First-principles data

amorphous InGaZnO_x (In/Ga/Zn molar ratio 1/3/6), O atom (neighbours Zn at 1.87 Å (which has 4 O), Zn at 1.97 Å (4 O), Zn at 2.03 Å (4 O), In at 2.23 Å (5 O); 3.72 Å from the defect) at an O vacancy (charge +2; the missing O was bonded to 1 In and 3 Zn; nearest metals Zn at 2.0 Å, Zn at 2.0 Å, In at 2.4 Å, Zn at 2.5 Å and Zn at 2.9 Å), 1 eV broadening, energies calibrated against the measured ZnO peak by LAK with a full core hole on r²SCAN geometries (remark: such values missed their lab check; a learned potential made the glass) => O K-edge absorption onset at a cross section of 0.25 Mb 531.72 eV, centroid energy of the O K-edge absorption spectrum between 528 and 548 eV 538.61 eV, oxygen K-edge absorption peak energy (1st of 4 peaks) 533.8 eV, absorption peak position E_peak at the O K edge (peak 2 of 4) 535.8 eV, O K-edge XAS peak energy E_peak (3rd of 4) 537.7 eV, position of the 4th of 4 absorption peaks at the O K edge 543.1 eV
amorphous GaZnO_x (Ga/Zn = 2/1), O atom (neighbours Ga at 1.84 Å (which has 4 O), Ga at 1.87 Å (4 O), Ga at 1.88 Å (4 O)), pristine structure from quench run 1, 1 eV line broadening, absolute energy scale set by the measured peak of ZnO by LAK with a full core hole on r²SCAN geometries (remark: such values missed their lab check; a learned potential made the glass) => O K-edge absorption onset at a cross section of 0.25 Mb 533.35 eV, centroid energy of the O K-edge absorption spectrum between 528 and 548 eV 538.92 eV, oxygen K-edge absorption peak energy (1st of 3 peaks) 535.2 eV, absorption peak position E_peak at the O K edge (peak 2 of 3) 538.4 eV, O K-edge XAS peak energy E_peak (3rd of 3) 547.0 eV
amorphous Ga-Zn oxide (Ga:Zn = 1:5), O atom (neighbours Ga at 1.85 Å (which has 4 O), Zn at 1.91 Å (4 O), Zn at 1.98 Å (4 O), Zn at 2.40 Å (4 O)), defect-free, quenched sample 5, 1 eV broadening, energy scale calibrated to ZnO's measured peak by LAK with a full core hole on r²SCAN geometries (remark: such values missed their lab check; a learned potential made the glass) => O K-edge absorption onset at a cross section of 0.25 Mb 532.29 eV, centroid energy of the O K-edge absorption spectrum between 528 and 548 eV 538.79 eV, oxygen K-edge absorption peak energy (1st of 4 peaks) 534.1 eV, absorption peak position E_peak at the O K edge (peak 2 of 4) 538.0 eV, O K-edge XAS peak energy E_peak (3rd of 4) 541.9 eV, position of the 4th of 4 absorption peaks at the O K edge 546.3 eV
amorphous InGaZnO_x (In/Ga/Zn molar ratio 2/3/1), O atom (neighbours Ga at 1.84 Å (which has 4 O), Ga at 2.05 Å (5 O), Zn at 2.14 Å (5 O), Zn at 2.34 Å (4 O)), pristine structure from quench run 3, 1 eV line broadening, absolute energy scale set by the measured peak of ZnO by LAK with a full core hole on r²SCAN geometries (remark: such values missed their lab check; a learned potential made the glass) => O K-edge absorption onset at a cross section of 0.25 Mb 532.07 eV, centroid energy of the O K-edge absorption spectrum between 528 and 548 eV 538.32 eV, oxygen K-edge absorption peak energy (1st of 2 peaks) 534.3 eV, absorption peak position E_peak at the O K edge (peak 2 of 2) 541.3 eV
low-density non-crystalline InGaZnO4 (mass density 5.24 g/cm³), O atom (neighbours Ga at 1.87 Å (which has 4 O), In at 2.03 Å (5 O), In at 2.19 Å (5 O); 2.39 Å from the defect) at an O vacancy (charge +2; the missing O was bonded to 1 In and 2 Zn; nearest metals Zn at 2.2 Å, In at 2.4 Å, Zn at 3.0 Å, Ga at 3.1 Å and Ga at 3.2 Å), 1 eV broadening, energies calibrated against the measured ZnO peak by r²SCAN with a full core hole (remark: such values missed their lab check; a learned potential made the glass) => O K-edge absorption onset at a cross section of 0.25 Mb 530.83 eV, centroid energy of the O K-edge absorption spectrum between 528 and 548 eV 538.16 eV, oxygen K-edge absorption peak energy (1st of 2 peaks) 532.6 eV, absorption peak position E_peak at the O K edge (peak 2 of 2) 536.2 eV
amorphous GaZnO_x (Ga/Zn = 1/1), O atom (neighbours Ga at 1.88 Å (which has 4 O), Ga at 1.94 Å (4 O), Zn at 2.11 Å (4 O), Zn at 2.12 Å (4 O)), pristine structure from quench run 4, 1 eV line broadening, absolute energy scale set by the measured peak of ZnO by LAK with a full core hole on r²SCAN geometries (remark: such values missed their lab check; a learned potential made the glass) => O K-edge absorption onset at a cross section of 0.25 Mb 532.85 eV, centroid energy of the O K-edge absorption spectrum between 528 and 548 eV 538.48 eV, oxygen K-edge absorption peak energy (1st of 3 peaks) 534.3 eV, absorption peak position E_peak at the O K edge (peak 2 of 3) 538.6 eV, O K-edge XAS peak energy E_peak (3rd of 3) 540.8 eV
amorphous InGaZnO_x (In/Ga/Zn molar ratio 3/1/1), O atom (of a hydroxyl; neighbours In at 2.17 Å (which has 5 O), In at 2.37 Å (6 O), In at 2.55 Å (6 O); H at 0.993 Å; 0.99 Å from the defect) at interstitial H (charge +1; as a hydroxyl; nearest metals In at 2.4 Å, Zn at 2.6 Å, In at 2.6 Å, In at 2.9 Å and Ga at 3.0 Å), 1 eV broadening, energies calibrated against the measured ZnO peak by r²SCAN with a full core hole (remark: such values missed their lab check; a learned potential made the glass) => O K-edge absorption onset at a cross section of 0.25 Mb 532.71 eV, centroid energy of the O K-edge absorption spectrum between 528 and 548 eV 539.12 eV, oxygen K-edge absorption peak energy (1st of 2 peaks) 538.1 eV, absorption peak position E_peak at the O K edge (peak 2 of 2) 545.9 eV
amorphous Ga2O3, O atom (neighbours Ga at 1.82 Å (which has 4 O), Ga at 1.86 Å (5 O), Ga at 2.16 Å (5 O)), defect-free, quenched sample 6, rearranged to a lower form, 1 eV broadening, energy scale calibrated to ZnO's measured peak by r²SCAN with a full core hole (remark: such values missed their lab check; a learned potential made the glass) => O K-edge absorption onset at a cross section of 0.25 Mb 532.09 eV, centroid energy of the O K-edge absorption spectrum between 528 and 548 eV 538.82 eV, oxygen K-edge absorption peak energy (1st of 3 peaks) 534.5 eV, absorption peak position E_peak at the O K edge (peak 2 of 3) 539.5 eV, O K-edge XAS peak energy E_peak (3rd of 3) 544.6 eV
amorphous In-Ga-Zn oxide (In:Ga:Zn = 1:1:2), O atom (neighbours Ga at 1.85 Å (which has 4 O), Zn at 1.90 Å (4 O), Ga at 1.93 Å (3 O); 3.07 Å from the defect) at an O vacancy (charge 0; the missing O was bonded to 1 Ga and 2 Zn; nearest metals Zn at 1.6 Å, Ga at 1.6 Å, Zn at 2.1 Å, Zn at 3.3 Å and Ga at 3.3 Å), 1 eV broadening, energy scale calibrated to ZnO's measured peak by r²SCAN with half a core hole (remark: such values missed their lab check; a learned potential made the glass; includes a lasting rearrangement of the glass) => O K-edge absorption onset at a cross section of 0.25 Mb 531.88 eV, centroid energy of the O K-edge absorption spectrum between 528 and 548 eV 538.95 eV, oxygen K-edge absorption peak energy (1st of 3 peaks) 536.2 eV, absorption peak position E_peak at the O K edge (peak 2 of 3) 539.5 eV, O K-edge XAS peak energy E_peak (3rd of 3) 545.5 eV
amorphous InGaZnO_x (In/Ga/Zn molar ratio 1/4/1), O atom (neighbours Ga at 1.95 Å (which has 5 O), Ga at 2.10 Å (5 O), In at 2.14 Å (5 O), In at 2.17 Å (6 O); 2.45 Å from the defect) at an O vacancy (charge 0; the missing O was bonded to 1 In, 2 Ga and 1 Zn; nearest metals Ga at 1.5 Å, Zn at 1.7 Å, Ga at 2.3 Å, In at 2.3 Å and Ga at 3.5 Å), 1 eV broadening, energies calibrated against the measured ZnO peak by r²SCAN with half a core hole (remark: such values missed their lab check; a learned potential made the glass) => O K-edge absorption onset at a cross section of 0.25 Mb 531.92 eV, centroid energy of the O K-edge absorption spectrum between 528 and 548 eV 539.19 eV, oxygen K-edge absorption peak energy (1st of 4 peaks) 533.6 eV, absorption peak position E_peak at the O K edge (peak 2 of 4) 538.1 eV, O K-edge XAS peak energy E_peak (3rd of 4) 541.5 eV, position of the 4th of 4 absorption peaks at the O K edge 545.7 eV
amorphous In-Ga-Zn oxide (In:Ga:Zn = 2:1:3), O atom (neighbours Zn at 1.97 Å (which has 4 O), In at 2.03 Å (5 O), In at 2.13 Å (6 O)), defect-free, quenched sample 6, 1 eV broadening, energy scale calibrated to ZnO's measured peak by r²SCAN with half a core hole (remark: such values missed their lab check; a learned potential made the glass) => O K-edge absorption onset at a cross section of 0.25 Mb 531.05 eV, centroid energy of the O K-edge absorption spectrum between 528 and 548 eV 538.45 eV, oxygen K-edge absorption peak energy (1st of 2 peaks) 534.0 eV, absorption peak position E_peak at the O K edge (peak 2 of 2) 539.5 eV
amorphous InGaZnO_x (In/Ga/Zn molar ratio 3/2/1), O atom (neighbours Ga at 1.90 Å (which has 5 O), In at 2.15 Å (6 O), Zn at 2.20 Å (5 O), In at 2.27 Å (5 O)), pristine structure from quench run 3, 1 eV line broadening, absolute energy scale set by the measured peak of ZnO by r²SCAN with a full core hole (remark: such values missed their lab check; a learned potential made the glass) => O K-edge absorption onset at a cross section of 0.25 Mb 532.03 eV, centroid energy of the O K-edge absorption spectrum between 528 and 548 eV 538.55 eV, oxygen K-edge absorption peak energy (1st of 4 peaks) 534.0 eV, absorption peak position E_peak at the O K edge (peak 2 of 4) 538.4 eV, O K-edge XAS peak energy E_peak (3rd of 4) 541.3 eV, position of the 4th of 4 absorption peaks at the O K edge 544.9 eV
amorphous In-Zn oxide (In:Zn = 1:3), O atom (neighbours Zn at 1.95 Å (which has 4 O), Zn at 1.96 Å (4 O), In at 2.10 Å (5 O), Zn at 2.14 Å (4 O)), defect-free, quenched sample 6, 1 eV broadening, energy scale calibrated to ZnO's measured peak by LAK with a full core hole on r²SCAN geometries (remark: such values missed their lab check; a learned potential made the glass) => O K-edge absorption onset at a cross section of 0.25 Mb 531.65 eV, centroid energy of the O K-edge absorption spectrum between 528 and 548 eV 538.40 eV, oxygen K-edge absorption peak energy (1st of 3 peaks) 535.1 eV, absorption peak position E_peak at the O K edge (peak 2 of 3) 536.7 eV, O K-edge XAS peak energy E_peak (3rd of 3) 539.6 eV
amorphous InZnO_x (In/Zn = 1/5), O atom (neighbours Zn at 1.99 Å (which has 4 O), Zn at 2.02 Å (4 O), Zn at 2.05 Å (4 O), Zn at 2.20 Å (4 O)), pristine structure from quench run 5, 1 eV line broadening, absolute energy scale set by the measured peak of ZnO by r²SCAN with half a core hole (remark: such values missed their lab check; a learned potential made the glass) => O K-edge absorption onset at a cross section of 0.25 Mb 531.53 eV, centroid energy of the O K-edge absorption spectrum between 528 and 548 eV 538.33 eV, oxygen K-edge absorption peak energy (1st of 3 peaks) 535.0 eV, absorption peak position E_peak at the O K edge (peak 2 of 3) 537.7 eV, O K-edge XAS peak energy E_peak (3rd of 3) 543.7 eV
amorphous GaZnO_x (Ga/Zn = 1/2), O atom (neighbours Ga at 1.82 Å (which has 4 O), Ga at 1.82 Å (4 O), Zn at 1.93 Å (4 O)), pristine structure from quench run 6, 1 eV line broadening, absolute energy scale set by the measured peak of ZnO by r²SCAN with a full core hole (remark: such values missed their lab check; a learned potential made the glass) => O K-edge absorption onset at a cross section of 0.25 Mb 533.03 eV, centroid energy of the O K-edge absorption spectrum between 528 and 548 eV 539.13 eV, oxygen K-edge absorption peak energy (1st of 2 peaks) 534.9 eV, absorption peak position E_peak at the O K edge (peak 2 of 2) 536.4 eV
amorphous InZnO_x (In/Zn = 2/1), O atom (of a hydroxyl; neighbours Zn at 2.11 Å (which has 4 O), In at 2.35 Å (6 O), In at 2.44 Å (6 O); H at 0.972 Å; 0.97 Å from the defect) at interstitial H (charge +1; as a hydroxyl; nearest metals Zn at 2.4 Å, In at 2.8 Å, In at 2.8 Å, In at 2.9 Å and In at 3.2 Å), 1 eV broadening, energies calibrated against the measured ZnO peak by LAK with a full core hole on r²SCAN geometries (remark: such values missed their lab check; a learned potential made the glass) => O K-edge absorption onset at a cross section of 0.25 Mb 533.16 eV, centroid energy of the O K-edge absorption spectrum between 528 and 548 eV 538.83 eV, oxygen K-edge absorption peak energy (1st of 3 peaks) 535.5 eV, absorption peak position E_peak at the O K edge (peak 2 of 3) 539.0 eV, O K-edge XAS peak energy E_peak (3rd of 3) 540.7 eV
amorphous InZnO_x (In/Zn = 5/1), O atom (neighbours Zn at 1.92 Å (which has 4 O), In at 2.05 Å (5 O), In at 2.12 Å (5 O); 2.47 Å from the defect) at an O vacancy (charge +2; the missing O was bonded to 3 In; nearest metals In at 2.2 Å, In at 2.4 Å, In at 2.7 Å, Zn at 2.9 Å and In at 3.4 Å), 1 eV broadening, energies calibrated against the measured ZnO peak by r²SCAN with half a core hole (remark: such values missed their lab check; a learned potential made the glass) => O K-edge absorption onset at a cross section of 0.25 Mb 530.74 eV, centroid energy of the O K-edge absorption spectrum between 528 and 548 eV 538.48 eV, oxygen K-edge absorption peak energy (1st of 3 peaks) 534.9 eV, absorption peak position E_peak at the O K edge (peak 2 of 3) 542.2 eV, O K-edge XAS peak energy E_peak (3rd of 3) 544.2 eV
amorphous In-Ga oxide (In:Ga = 2:1), O atom (neighbours Ga at 1.86 Å (which has 5 O), Ga at 1.87 Å (6 O), In at 2.15 Å (6 O)), defect-free, quenched sample 4, 1 eV broadening, energy scale calibrated to ZnO's measured peak by r²SCAN with half a core hole (remark: such values missed their lab check; a learned potential made the glass) => O K-edge absorption onset at a cross section of 0.25 Mb 532.00 eV, centroid energy of the O K-edge absorption spectrum between 528 and 548 eV 539.43 eV, oxygen K-edge absorption peak energy (1st of 2 peaks) 534.5 eV, absorption peak position E_peak at the O K edge (peak 2 of 2) 541.9 eV
amorphous InGaO_x (In/Ga = 3/1), O atom (neighbours Ga at 1.86 Å (which has 5 O), Ga at 1.92 Å (5 O), In at 2.24 Å (5 O)), pristine structure from quench run 6, 1 eV line broadening, absolute energy scale set by the measured peak of ZnO by r²SCAN with a full core hole (remark: such values missed their lab check; a learned potential made the glass) => O K-edge absorption onset at a cross section of 0.25 Mb 532.21 eV, centroid energy of the O K-edge absorption spectrum between 528 and 548 eV 538.89 eV, oxygen K-edge absorption peak energy (1st of 3 peaks) 534.8 eV, absorption peak position E_peak at the O K edge (peak 2 of 3) 538.7 eV, O K-edge XAS peak energy E_peak (3rd of 3) 542.6 eV
amorphous InGaZnO_x (In/Ga/Zn molar ratio 1/3/2), O atom (neighbours Ga at 1.87 Å (which has 4 O), Ga at 1.88 Å (4 O), In at 2.16 Å (5 O); 2.72 Å from the defect) at an O vacancy (charge +2; the missing O was bonded to 2 In and 1 Ga; nearest metals In at 2.2 Å, Ga at 2.8 Å, In at 3.0 Å, Zn at 3.2 Å and Ga at 3.3 Å), 1 eV broadening, energies calibrated against the measured ZnO peak by r²SCAN with a full core hole (remark: such values missed their lab check; a learned potential made the glass) => O K-edge absorption onset at a cross section of 0.25 Mb 532.08 eV, centroid energy of the O K-edge absorption spectrum between 528 and 548 eV 538.27 eV, oxygen K-edge absorption peak energy (1st of 3 peaks) 535.3 eV, absorption peak position E_peak at the O K edge (peak 2 of 3) 538.0 eV, O K-edge XAS peak energy E_peak (3rd of 3) 540.3 eV
amorphous In-Ga-Zn oxide (In:Ga:Zn = 4:1:1), O atom (neighbours In at 2.00 Å (which has 5 O), In at 2.12 Å (5 O), In at 2.15 Å (6 O)), defect-free, quenched sample 6, 1 eV broadening, energy scale calibrated to ZnO's measured peak by r²SCAN with half a core hole (remark: such values missed their lab check; a learned potential made the glass) => O K-edge absorption onset at a cross section of 0.25 Mb 530.95 eV, centroid energy of the O K-edge absorption spectrum between 528 and 548 eV 538.64 eV, oxygen K-edge absorption peak energy (1st of 4 peaks) 533.0 eV, absorption peak position E_peak at the O K edge (peak 2 of 4) 535.5 eV, O K-edge XAS peak energy E_peak (3rd of 4) 538.3 eV, position of the 4th of 4 absorption peaks at the O K edge 545.7 eV
amorphous In-Ga-Zn oxide (In:Ga:Zn = 2:1:1), O atom (neighbours Ga at 1.98 Å (which has 5 O), In at 2.11 Å (5 O), In at 2.20 Å (6 O), In at 2.32 Å (6 O)), defect-free, quenched sample 8, 1 eV broadening, energy scale calibrated to ZnO's measured peak by r²SCAN with a full core hole (remark: such values missed their lab check; a learned potential made the glass) => O K-edge absorption onset at a cross section of 0.25 Mb 531.86 eV, centroid energy of the O K-edge absorption spectrum between 528 and 548 eV 538.60 eV, oxygen K-edge absorption peak energy (1st of 2 peaks) 533.4 eV, absorption peak position E_peak at the O K edge (peak 2 of 2) 539.3 eV
amorphous InGaZnO_x (In/Ga/Zn molar ratio 10/1/1), O atom (neighbours Ga at 1.91 Å (which has 4 O), In at 2.11 Å (5 O), In at 2.26 Å (6 O), In at 2.30 Å (6 O)), pristine structure from quench run 6, 1 eV line broadening, absolute energy scale set by the measured peak of ZnO by LAK with a full core hole on r²SCAN geometries (remark: such values missed their lab check; a learned potential made the glass) => O K-edge absorption onset at a cross section of 0.25 Mb 531.96 eV, centroid energy of the O K-edge absorption spectrum between 528 and 548 eV 538.40 eV, oxygen K-edge absorption peak energy (1st of 2 peaks) 533.8 eV, absorption peak position E_peak at the O K edge (peak 2 of 2) 537.7 eV
amorphous InGaZnO_x (In/Ga/Zn molar ratio 1/2/1), O atom (neighbours Ga at 1.91 Å (which has 3 O), In at 2.09 Å (6 O), In at 2.10 Å (6 O); 3.18 Å from the defect) at an O vacancy (charge 0; the missing O was bonded to 1 In and 2 Ga; nearest metals Ga at 1.5 Å, Ga at 1.8 Å, In at 2.9 Å, In at 2.9 Å and Zn at 3.2 Å), 1 eV broadening, energies calibrated against the measured ZnO peak by r²SCAN with half a core hole (remark: such values missed their lab check; a learned potential made the glass) => O K-edge absorption onset at a cross section of 0.25 Mb 531.26 eV, centroid energy of the O K-edge absorption spectrum between 528 and 548 eV 538.66 eV, oxygen K-edge absorption peak energy (1st of 2 peaks) 533.3 eV, absorption peak position E_peak at the O K edge (peak 2 of 2) 539.3 eV
amorphous InGaZnO_x (In/Ga/Zn molar ratio 2/1/2), O atom (neighbours Zn at 1.99 Å (which has 4 O), In at 2.18 Å (4 O), In at 2.24 Å (5 O), In at 2.31 Å (6 O)), pristine structure from quench run 6, 1 eV line broadening, absolute energy scale set by the measured peak of ZnO by r²SCAN with half a core hole (remark: such values missed their lab check; a learned potential made the glass) => O K-edge absorption onset at a cross section of 0.25 Mb 531.60 eV, centroid energy of the O K-edge absorption spectrum between 528 and 548 eV 538.11 eV, oxygen K-edge absorption peak energy (1st of 2 peaks) 533.4 eV, absorption peak position E_peak at the O K edge (peak 2 of 2) 536.1 eV
amorphous InZnO_x (In/Zn = 1/2), O atom (neighbours Zn at 1.93 Å (which has 3 O), Zn at 2.01 Å (4 O), In at 2.18 Å (6 O), In at 2.20 Å (5 O); 2.59 Å from the defect) at an O vacancy (charge +2; the missing O was bonded to 3 In and 1 Zn; nearest metals In at 2.2 Å, Zn at 2.2 Å, In at 2.5 Å, In at 2.5 Å and Zn at 3.2 Å), 1 eV broadening, energies calibrated against the measured ZnO peak by LAK with a full core hole on r²SCAN geometries (remark: such values missed their lab check; a learned potential made the glass; includes a lasting rearrangement of the glass) => O K-edge absorption onset at a cross section of 0.25 Mb 531.59 eV, centroid energy of the O K-edge absorption spectrum between 528 and 548 eV 538.34 eV, oxygen K-edge absorption peak energy (1st of 2 peaks) 533.9 eV, absorption peak position E_peak at the O K edge (peak 2 of 2) 537.2 eV